Relaxed structures from a DFT study of these cases:
- an O vacancy with added 2 F near the interface of amorphous HfO2 on amorphous SiO2 (model 2)
- an O vacancy near the interface of amorphous HfO2 on amorphous SiO2 (model 2)

They can include metastable forms and reference structures, such as a clean host or a free molecule. Learned potentials proposed many of the starting structures, and made any amorphous part.

A periodic cell (F2Hf40O149Si35), relaxed in r2SCAN:
226
Lattice="11 0 0 0 11 0 0 0 24.807" pbc="T T T"
O 3.111 1.676 0.006
Hf 7.708 1.781 0.313
O 4.952 9.391 0.434
O 2.417 9.901 0.446
O 7.237 8.039 0.494
Hf 1.392 0.739 0.672
O 0.715 7.697 0.701
O 8.703 3.345 1.047
Hf 6.623 4.514 1.104
O 5.307 6.173 1.149
Hf 8.599 9.287 1.295
O 4.515 3.849 1.431
Hf 10.514 4.218 1.473
Hf 4.502 1.87 1.619
O 0.273 2.224 1.627
Hf 3.346 5.559 1.617
O 8.218 0.243 1.72
Hf 5.39 8.043 1.832
O 3.356 7.766 1.945
O 6.505 2.295 1.998
O 1.533 4.507 2.143
Hf 1.535 8.71 2.155
O 0.636 10.668 2.228
O 9.871 8.541 2.513
O 2.729 1.259 2.581
O 7.354 5.273 2.697
O 6.818 9.24 2.836
O 5.097 0.325 2.895
O 10.22 5.5 2.994
Hf 7.053 0.385 3.36
Hf 0.644 1.399 3.527
O 1.129 7.256 3.566
O 3.24 5.68 3.654
O 5.385 7.232 3.9
Hf 1.24 5.181 4.011
Hf 10.093 7.321 4.038
O 2.264 9.653 4.164
Hf 3.594 0.203 4.299
O 0.002 3.213 4.36
Hf 7.165 5.546 4.585
O 7.53 1.808 4.687
O 10.177 0.778 4.765
O 8.225 7.318 4.829
O 7.869 10.168 4.917
O 1.959 1.327 5.042
O 5.485 4.45 5.031
Hf 6.441 8.628 5.005
O 4.436 1.91 5.058
O 4.947 10.012 5.245
O 10.7 8.902 5.274
O 8.109 4.095 5.439
Hf 4.223 6.037 5.402
O 10.966 5.997 5.493
O 2.421 4.542 5.622
Hf 9.435 2.61 5.657
Hf 6.156 2.677 5.959
Hf 1.633 8.997 5.973
O 6.216 6.716 6.128
Hf 9.454 10.383 6.139
Hf 2.881 2.744 6.207
O 3.011 7.512 6.196
O 2.804 10.438 6.87
O 6.336 8.968 7.038
O 6.025 0.921 7.054
O 8.898 1.11 7.092
O 10.043 3.812 7.218
O 4.5 3.139 7.266
Hf 0.048 5.607 7.397
O 0.307 10.155 7.466
Hf 4.855 10.27 7.533
O 4.349 5.707 7.618
O 8.911 8.977 7.564
O 1.781 2.211 7.775
O 7.118 3.266 7.757
Hf 7.45 7.39 7.757
O 0.968 7.569 7.77
O 9.365 6.487 8.041
O 1.815 5.043 8.208
Hf 2.955 6.881 8.329
Hf 1.693 0.197 8.675
Hf 7.268 1.268 8.738
O 6.974 5.564 8.7
Hf 5.335 4.185 8.768
Hf 10.467 8.617 8.79
O 3.931 8.651 8.766
Hf 8.719 4.307 8.896
O 3.591 0.581 9.094
O 6.053 10.614 9.143
Hf 1.441 3.415 9.411
O 7.127 8.103 9.527
O 8.817 2.439 9.636
O 10.718 4.617 9.55
O 5.819 2.39 9.72
O 0.534 1.561 9.782
O 3.41 3.557 10.002
O 1.663 9.548 9.999
O 10.237 10.074 10.201
O 8.028 0.177 10.402
O 2.91 6.742 10.374
O 5.202 5.352 10.451
O 10.609 7.479 10.474
O 8.559 5.392 10.645
Hf 4.398 1.389 10.838
Hf 3.482 8.718 10.832
Hf 6.54 9.649 10.838
Hf 9.829 1.037 10.861
Hf 6.82 6.506 10.95
O 4.56 10.376 11.243
F 1.468 4.546 11.319
O 5.297 7.999 11.265
Hf 10.412 5.56 11.534
Hf 3.581 5.019 11.59
O 2.67 1.727 11.828
O 7.865 8.116 11.831
Hf 0.265 9.034 11.761
O 10.016 3.375 11.904
O 5.978 1.252 12.124
O 0.394 0.372 12.24
O 2.199 9.068 12.609
O 8.668 1.4 12.739
O 4.776 3.866 12.716
O 0.546 7.087 12.691
O 6.372 5.924 12.796
Si 1.634 1.187 12.948
O 7.266 10.173 12.921
O 7.455 3.564 12.991
F 9.215 5.862 13.031
Si 7.139 0.81 13.081
Si 8.956 3.039 13.066
O 9.81 9.329 13.068
O 2.906 6.009 13.21
Si 8.292 8.857 13.183
Si 6.138 4.457 13.386
O 0.562 4.892 13.729
Si 1.442 6.276 13.797
O 1.106 2.373 13.91
O 2.453 0.233 13.98
Si 2.368 9.648 14.149
O 9.678 3.208 14.504
O 6.888 1.135 14.627
Si 0.266 3.552 14.591
O 7.907 8.146 14.557
O 3.71 8.987 14.715
O 6.092 4.431 15.006
O 1.109 9.331 15.141
O 1.419 6.833 15.33
O 8.332 5.742 15.688
O 5.928 9.927 15.735
Si 8.51 7.353 15.832
Si 6.074 0.516 15.867
O 4.584 1.153 15.997
O 10.046 7.783 15.954
Si 4.643 8.984 16.02
O 0.699 3.89 16.1
Si 0.623 8.063 16.055
Si 7.14 4.753 16.19
O 5.166 7.5 16.31
O 7.697 3.383 16.838
O 2.631 2.493 17.075
O 6.894 0.903 17.203
O 7.648 7.772 17.154
O 3.814 9.509 17.302
Si 4.072 1.869 17.368
O 6.365 5.488 17.407
Si 1.343 3.366 17.473
Si 6.205 7.078 17.484
O 0.902 8.288 17.641
Si 6.829 2.416 17.796
O 5.261 2.882 17.812
O 0.165 2.559 18.265
O 1.868 4.526 18.493
O 3.925 0.804 18.575
Si 3.595 10.242 18.726
O 5.604 7.487 18.894
Si 0.812 9.069 19.078
O 2.075 10.052 19.171
O 10.53 10.056 19.239
O 7.432 2.37 19.266
O 9.583 4.305 19.557
Si 10.575 3.011 19.71
O 4.54 9.646 19.882
Si 2.034 4.41 20.114
O 8.146 10.91 20.141
Si 5.217 8.24 20.251
Si 8.136 1.495 20.41
O 9.722 1.869 20.445
O 0.8 8.086 20.365
O 3.489 3.856 20.54
O 7.826 6.207 20.517
O 9.033 8.46 20.49
Si 9.459 10.001 20.453
O 0.864 3.392 20.624
Si 9.044 5.176 20.819
O 1.839 5.826 20.817
O 4.268 7.288 21.139
O 6.543 8.518 21.108
O 10.275 6.07 21.297
Si 7.893 7.659 21.258
Si 0.691 6.816 21.361
O 5.939 4.121 21.605
O 7.339 1.891 21.756
Si 4.361 3.95 21.897
O 10.028 10.386 21.915
O 8.539 4.194 22.005
Si 7.177 3.398 22.357
O 4.209 2.475 22.615
O 3.917 5.276 22.743
Si 4.3 6.878 22.71
O 8.231 7.522 22.84
O 0.898 7.125 22.926
O 3.876 10.745 23.199
O 5.781 6.971 23.322
O 3.47 8.079 23.464
Si 9.967 10.835 23.463
Si 4.228 1.259 23.664
O 8.827 0.941 23.776
O 0.388 0.494 23.855
O 6.864 3.256 23.942
Si 7.233 7.011 24.009
Si 3.678 9.481 24.27
Si 0.938 6.507 24.439
O 9.611 9.618 24.483
O 7.647 5.613 24.622
O 5.519 1.204 24.685
O 10.85 5.314 24.708
O 2.393 5.871 24.754

A periodic cell (F2Hf40O149Si35, charge +1, net moment 1 μB), relaxed in r2SCAN:
226
Lattice="11 0 0 0 11 0 0 0 24.807" pbc="T T T"
O 3.13 1.67 0.002
Hf 7.715 1.776 0.288
O 4.955 9.398 0.433
O 2.419 9.896 0.434
O 7.246 8.053 0.491
Hf 1.406 0.742 0.657
O 0.726 7.676 0.708
O 8.708 3.343 1.04
Hf 6.649 4.517 1.097
O 5.331 6.178 1.161
Hf 8.629 9.293 1.265
O 4.545 3.844 1.427
Hf 10.523 4.214 1.457
Hf 4.518 1.865 1.61
O 0.286 2.226 1.624
Hf 3.371 5.556 1.601
O 8.238 0.237 1.701
Hf 5.403 8.056 1.826
O 3.368 7.768 1.941
O 6.526 2.257 2.005
O 1.549 4.508 2.137
Hf 1.548 8.712 2.134
O 0.652 10.675 2.223
O 9.894 8.557 2.5
O 2.742 1.267 2.579
O 7.368 5.257 2.71
O 5.103 0.314 2.895
O 6.818 9.252 2.85
O 10.242 5.514 2.973
Hf 7.066 0.397 3.33
Hf 0.658 1.4 3.513
O 3.257 5.689 3.641
O 1.147 7.279 3.591
O 5.398 7.24 3.914
Hf 1.251 5.197 3.988
Hf 10.098 7.329 4.011
O 2.279 9.668 4.153
Hf 3.61 0.213 4.293
O -0.001 3.214 4.356
Hf 7.181 5.571 4.587
O 7.547 1.812 4.687
O 10.193 0.78 4.774
O 8.235 7.34 4.812
O 7.87 10.184 4.925
O 1.976 1.336 5.035
O 4.458 1.927 5.042
O 5.498 4.473 5.047
Hf 6.447 8.651 5.012
O 10.698 8.9 5.276
O 4.942 10.023 5.28
O 8.111 4.103 5.44
Hf 4.234 6.061 5.378
O 10.952 5.991 5.476
Hf 9.441 2.615 5.64
O 2.425 4.556 5.606
Hf 6.172 2.699 5.935
Hf 1.64 8.998 5.933
O 6.239 6.753 6.146
Hf 9.458 10.386 6.129
Hf 2.896 2.762 6.178
O 3.016 7.52 6.197
O 2.807 10.437 6.872
O 6.035 0.932 7.068
O 8.898 1.114 7.105
O 6.344 9.006 7.069
O 10.037 3.812 7.229
O 4.509 3.141 7.255
Hf 0.038 5.604 7.365
O 0.309 10.158 7.448
O 4.36 5.717 7.606
O 8.922 8.991 7.589
Hf 4.861 10.292 7.551
O 1.786 2.205 7.747
O 7.136 3.268 7.748
Hf 7.45 7.428 7.781
O 0.969 7.556 7.758
O 9.386 6.516 8.057
O 1.813 5.045 8.173
Hf 2.959 6.874 8.309
Hf 1.682 0.219 8.607
Hf 7.294 1.274 8.7
Hf 5.345 4.191 8.748
O 6.993 5.574 8.709
Hf 10.503 8.583 8.765
O 3.89 8.672 8.791
Hf 8.721 4.313 8.894
O 3.584 0.568 9.078
O 6.065 10.68 9.223
Hf 1.464 3.437 9.378
O 10.723 4.612 9.563
O 7.065 8.121 9.55
O 5.83 2.407 9.693
O 8.781 2.443 9.669
O 0.561 1.589 9.776
O 3.421 3.546 9.975
O 1.51 9.529 9.963
O 10.22 10.149 10.186
O 8.239 0.029 10.37
O 5.188 5.37 10.426
O 2.886 6.717 10.357
O 10.557 7.499 10.493
O 8.565 5.379 10.655
Hf 4.418 1.358 10.776
Hf 3.45 8.677 10.835
Hf 9.909 1.154 10.902
Hf 6.823 6.495 10.934
Hf 6.477 9.659 10.926
F 1.484 4.513 11.308
O 5.263 8.006 11.304
O 4.471 10.356 11.261
Hf 10.425 5.543 11.527
Hf 3.603 4.976 11.586
O 6.187 1.016 11.849
O 2.735 1.71 11.837
O 7.838 8.09 11.849
Hf 0.254 8.998 11.796
O 10.03 3.288 11.897
O 0.433 0.378 12.235
O 2.179 9.045 12.601
O 4.814 3.78 12.667
O 0.558 7.056 12.677
O 8.709 1.352 12.788
O 6.362 5.873 12.765
Si 1.688 1.176 12.952
O 7.469 3.506 12.962
F 9.229 5.775 13.035
O 7.293 10.12 12.987
Si 7.178 0.756 13.052
Si 8.974 3.004 13.089
O 9.808 9.284 13.083
O 2.924 5.98 13.19
Si 8.294 8.795 13.212
Si 6.154 4.406 13.364
O 0.582 4.865 13.705
Si 1.463 6.246 13.789
O 1.149 2.36 13.912
O 2.483 0.199 13.977
Si 2.366 9.618 14.152
O 6.709 1.185 14.509
O 9.71 3.192 14.508
Si 0.302 3.535 14.594
O 7.915 8.075 14.573
O 3.691 8.923 14.709
O 6.107 4.396 14.98
O 1.095 9.308 15.125
O 1.437 6.814 15.311
O 5.905 9.923 15.647
O 8.349 5.694 15.693
Si 6.008 0.513 15.803
Si 8.528 7.301 15.857
O 4.522 1.126 15.992
O 10.062 7.738 15.954
Si 4.65 8.959 16.001
O 0.727 3.9 16.094
Si 0.634 8.036 16.053
Si 7.142 4.719 16.181
O 5.195 7.488 16.299
O 7.706 3.35 16.816
O 6.891 0.883 17.101
O 2.625 2.491 17.099
O 7.666 7.726 17.173
O 3.842 9.501 17.286
Si 4.059 1.852 17.376
O 6.353 5.454 17.386
Si 1.343 3.374 17.483
Si 6.211 7.046 17.486
O 0.924 8.265 17.631
Si 6.834 2.372 17.756
O 5.272 2.851 17.782
O 0.154 2.568 18.252
O 1.863 4.536 18.499
O 3.933 0.789 18.582
Si 3.613 10.223 18.719
O 5.604 7.45 18.893
Si 0.827 9.048 19.069
O 7.433 2.3 19.224
O 2.093 10.026 19.157
O 10.545 10.035 19.224
O 9.575 4.296 19.555
Si 10.571 3.005 19.705
O 4.561 9.626 19.868
Si 2.035 4.402 20.12
O 8.159 10.882 20.147
Si 5.23 8.22 20.245
Si 8.14 1.469 20.397
O 9.722 1.856 20.433
O 0.814 8.067 20.356
Si 9.481 9.984 20.445
O 3.492 3.845 20.534
O 7.835 6.199 20.521
O 9.058 8.443 20.494
O 0.863 3.382 20.617
Si 9.053 5.168 20.821
O 1.851 5.811 20.838
O 4.279 7.278 21.14
O 6.557 8.506 21.098
O 10.287 6.056 21.302
Si 7.908 7.652 21.256
Si 0.699 6.807 21.362
O 5.947 4.117 21.59
O 7.342 1.887 21.737
Si 4.37 3.944 21.887
O 10.064 10.381 21.901
O 8.549 4.188 22.009
Si 7.184 3.392 22.341
O 4.224 2.47 22.608
O 3.932 5.265 22.743
Si 4.312 6.868 22.708
O 8.242 7.525 22.841
O 0.905 7.131 22.926
O 3.887 10.741 23.193
O 5.791 6.962 23.329
Si 9.991 10.837 23.444
O 3.483 8.07 23.465
Si 4.244 1.254 23.652
O 0.4 0.517 23.844
O 8.832 0.924 23.761
O 6.875 3.26 23.932
Si 7.245 7.016 24.007
Si 3.686 9.476 24.259
Si 0.954 6.498 24.429
O 9.654 9.615 24.469
O 7.672 5.626 24.636
O 5.536 1.202 24.677
O 10.869 5.3 24.694
O 2.411 5.868 24.746

A periodic cell (F2Hf40O149Si35), relaxed in HSE06:
226
Lattice="11 0 0 0 11 0 0 0 24.807" pbc="T T T"
O 3.134 1.664 -0.002
Hf 7.734 1.776 0.292
O 4.963 9.385 0.432
O 2.437 9.893 0.432
O 7.244 8.036 0.48
Hf 1.416 0.73 0.662
O 0.744 7.685 0.685
O 8.734 3.331 1.029
Hf 6.644 4.5 1.106
O 5.331 6.159 1.163
Hf 8.618 9.28 1.263
O 4.535 3.839 1.426
Hf 10.543 4.206 1.462
Hf 4.528 1.861 1.603
O 0.302 2.21 1.625
Hf 3.369 5.547 1.613
O 8.226 0.228 1.7
Hf 5.407 8.033 1.826
O 3.379 7.756 1.938
O 6.529 2.295 1.963
O 1.557 4.498 2.136
Hf 1.562 8.699 2.136
O 0.666 10.658 2.217
O 9.875 8.531 2.49
O 2.757 1.243 2.571
O 7.372 5.232 2.709
O 6.825 9.232 2.829
O 5.127 0.34 2.9
O 10.251 5.49 2.98
Hf 7.081 0.366 3.353
Hf 0.666 1.383 3.521
O 1.143 7.254 3.545
O 3.253 5.676 3.649
O 5.407 7.22 3.901
Hf 1.254 5.176 3.996
Hf 10.114 7.319 4.016
O 2.29 9.652 4.159
Hf 3.622 0.201 4.296
O 0.011 3.19 4.341
Hf 7.184 5.527 4.59
O 7.538 1.789 4.679
O 10.204 0.761 4.771
O 8.242 7.3 4.798
O 7.899 10.147 4.899
O 1.986 1.326 5.029
O 5.498 4.447 5.033
Hf 6.47 8.613 4.995
O 4.452 1.905 5.061
O 4.975 10.002 5.24
O 10.725 8.896 5.26
Hf 4.239 6.031 5.396
O 8.103 4.061 5.456
O 10.98 5.993 5.468
Hf 9.452 2.587 5.65
O 2.43 4.532 5.606
Hf 6.173 2.671 5.96
Hf 1.655 8.998 5.961
O 6.243 6.711 6.125
Hf 9.471 10.363 6.137
Hf 2.901 2.742 6.197
O 3.016 7.502 6.191
O 2.834 10.438 6.862
O 6.383 8.966 7.025
O 6.037 0.922 7.06
O 8.903 1.088 7.076
O 10.082 3.775 7.202
O 4.516 3.137 7.257
Hf 0.051 5.587 7.367
O 0.337 10.169 7.446
Hf 4.888 10.258 7.523
O 4.35 5.701 7.606
O 8.983 8.926 7.571
O 1.808 2.204 7.771
O 7.115 3.267 7.771
Hf 7.472 7.378 7.764
O 0.965 7.551 7.759
O 9.315 6.361 7.977
O 1.816 5.036 8.194
Hf 2.954 6.869 8.314
Hf 1.719 0.216 8.652
Hf 7.272 1.275 8.747
O 6.952 5.566 8.719
O 3.937 8.644 8.745
Hf 5.328 4.176 8.773
Hf 10.543 8.67 8.818
Hf 8.716 4.324 8.869
O 3.6 0.561 9.114
O 6.077 10.6 9.134
Hf 1.44 3.417 9.401
O 10.72 4.619 9.538
O 7.165 8.097 9.533
O 8.834 2.435 9.609
O 5.814 2.382 9.725
O 0.555 1.563 9.78
O 3.402 3.558 10.007
O 1.635 9.512 9.951
O 10.242 10.098 10.223
O 8.03 0.195 10.412
O 2.917 6.747 10.361
O 5.195 5.341 10.456
O 10.604 7.492 10.467
O 8.561 5.393 10.627
Hf 3.487 8.724 10.796
Hf 6.559 9.642 10.835
Hf 9.83 1.067 10.861
Hf 4.407 1.377 10.855
Hf 6.812 6.502 10.941
O 5.298 7.995 11.226
O 4.582 10.365 11.242
F 1.464 4.549 11.305
Hf 10.405 5.561 11.509
Hf 3.579 5.021 11.593
O 2.686 1.703 11.848
Hf 0.257 9.043 11.779
O 10.003 3.358 11.892
O 7.848 8.108 11.851
O 5.982 1.25 12.136
O 0.402 0.362 12.243
O 2.198 9.074 12.596
O 8.669 1.403 12.746
O 4.769 3.871 12.725
O 0.534 7.08 12.687
O 6.368 5.915 12.785
O 7.273 10.173 12.918
Si 1.639 1.172 12.956
O 7.449 3.558 13.003
F 9.222 5.814 13.021
Si 7.146 0.808 13.084
Si 8.953 3.043 13.068
O 9.801 9.316 13.076
O 2.896 6.019 13.203
Si 8.284 8.853 13.195
Si 6.133 4.457 13.385
O 0.576 4.875 13.722
Si 1.432 6.268 13.789
O 1.105 2.358 13.909
O 2.444 0.219 13.996
Si 2.363 9.634 14.145
O 9.686 3.208 14.498
O 6.889 1.119 14.629
Si 0.274 3.542 14.585
O 7.909 8.148 14.571
O 3.7 8.976 14.719
O 6.091 4.444 15.004
O 1.1 9.31 15.126
O 1.396 6.819 15.322
O 8.325 5.747 15.702
O 5.915 9.922 15.734
Si 8.503 7.355 15.848
Si 6.074 0.507 15.867
O 4.591 1.15 16.001
O 10.037 7.785 15.979
Si 4.633 8.98 16.021
O 0.71 3.877 16.093
Si 0.615 8.052 16.052
Si 7.133 4.756 16.191
O 5.155 7.499 16.314
O 7.685 3.384 16.832
O 2.643 2.488 17.071
O 6.899 0.897 17.197
O 7.633 7.769 17.162
O 3.812 9.508 17.302
Si 4.077 1.859 17.371
O 6.351 5.485 17.404
Si 1.354 3.357 17.464
Si 6.192 7.072 17.485
O 0.915 8.281 17.632
Si 6.833 2.407 17.79
O 5.267 2.864 17.822
O 0.176 2.555 18.254
O 1.88 4.514 18.483
O 3.916 0.796 18.575
Si 3.598 10.234 18.728
O 5.593 7.473 18.895
Si 0.822 9.05 19.071
O 2.085 10.027 19.18
O 10.542 10.036 19.229
O 7.452 2.358 19.25
O 9.606 4.304 19.552
Si 10.591 3.007 19.698
O 4.555 9.642 19.874
Si 2.047 4.396 20.101
O 8.169 10.905 20.136
Si 5.222 8.235 20.247
Si 8.155 1.49 20.396
O 9.737 1.866 20.429
O 0.805 8.063 20.352
Si 9.48 9.997 20.449
O 3.499 3.844 20.531
O 7.85 6.206 20.504
O 9.046 8.462 20.504
O 0.882 3.377 20.61
Si 9.061 5.172 20.809
O 1.847 5.81 20.799
O 4.275 7.292 21.139
O 6.553 8.504 21.096
O 10.288 6.06 21.301
Si 7.904 7.651 21.253
Si 0.705 6.799 21.353
O 5.945 4.105 21.598
O 7.357 1.887 21.739
Si 4.369 3.94 21.887
O 10.064 10.393 21.899
O 8.544 4.19 21.986
Si 7.19 3.389 22.341
O 4.214 2.468 22.606
O 3.929 5.269 22.723
Si 4.31 6.87 22.703
O 8.228 7.506 22.834
O 0.928 7.102 22.914
O 3.896 10.737 23.192
O 5.786 6.951 23.323
Si 9.992 10.833 23.447
O 3.491 8.074 23.459
Si 4.245 1.251 23.651
O 8.845 0.925 23.757
O 0.405 0.494 23.851
O 6.892 3.25 23.927
Si 7.238 6.997 24.005
Si 3.698 9.474 24.262
Si 0.97 6.492 24.429
O 9.634 9.612 24.459
O 7.66 5.61 24.629
O 5.535 1.202 24.666
O 10.886 5.3 24.701
O 2.423 5.862 24.748
